Calculated properties

We ran r2SCAN on Ni4PtIn [F-43m] and found that its theoretical band gap E_g is 0.0 eV.
When potassium tetrachlorochromate(II) [P4/mmm, no. 123] is calculated with HSE06, the theoretical band gap E_g is 4.7 eV.